With r²SCAN, we obtain for anti-ThCr2Si2-type Dy2BiO2 a ΔEf of -3.0 eV per atom.

Calculations on Ba2YbAmO6 [#12] with r²SCAN yield a ΔEf of -3.1 eV per atom.

With r²SCAN, we obtain for Th2CoNi [#11] a ΔEf of -0.3 eV per atom.

Calculations on K2Co2PtO6 [#12] with r2SCAN+U yield a ΔEf of -1.3 eV per atom.

With r²SCAN, we obtain for BiRhTiO6 [#149] a ΔEf of -1.7 eV per atom.

With r2SCAN+rVV10, we obtain for KHg2AlBr4 [P1] a ΔEf of -1.1 eV per atom.

With r²SCAN, we obtain for BaMg2AgGa [#107] a ΔEf of -0.3 eV per atom.

Calculations on K2NiF4-type Rb2ZnF4 [I4/mmm] with r²SCAN yield a ΔEf of -2.9 eV per atom.

Calculations on Ca3Pd3Tl2Pb [#38] with r²SCAN yield a ΔEf of -0.6 eV per atom.

Calculations on LiCuZrSe3 [P21/m] with r²SCAN yield a ΔEf of -1.2 eV per atom.

Calculations on KAgPuBr5 [C2/c] with r2SCAN+U yield a ΔEf of -1.6 eV per atom.

Calculations on RbSb3Se5 [#62] with r2SCAN+rVV10 yield a ΔEf of -0.5 eV per atom.

Calculations on Zr [P63/mmc] with r²SCAN yield a ΔEf of 0.1 eV per atom.

Calculations on HfZnGe2 [#129] with r²SCAN yield a ΔEf of -0.4 eV per atom.

Calculations on Y3Ir2Au [#123] with r²SCAN yield a ΔEf of -0.9 eV per atom.

Calculations on LiPaNi4 [#216] with r²SCAN yield a ΔEf of -0.3 eV per atom.

With r2SCAN+rVV10, we obtain for Ba2SnTe3 [#15] a ΔEf of -1.5 eV per atom.

Calculations on MgNiCrO(PO4)2 [Pnma] with r2SCAN+U yield a ΔEf of -2.3 eV per atom.

Calculations on NaAmNb4O12 [#139] with r²SCAN yield a ΔEf of -2.9 eV per atom.

Calculations on Y2PdIn3 [#25] with r²SCAN yield a ΔEf of -0.7 eV per atom.

With r2SCAN+rVV10, we obtain for CsCuHgCl4 [#11] a ΔEf of -1.2 eV per atom.

With r²SCAN, we obtain for NiTeS2 [#166] a ΔEf of -0.2 eV per atom.

With r2SCAN+rVV10, we obtain for TaI2Br3 [#59] a ΔEf of -0.8 eV per atom.

With r²SCAN, we obtain for HfRh [#71] a ΔEf of -0.9 eV per atom. Measurements on HfRh (phase not stated) find a formation enthalpy of -191.6 kJ/mol (calorimeter at 1400 K, high-temperature mixing calorimetry).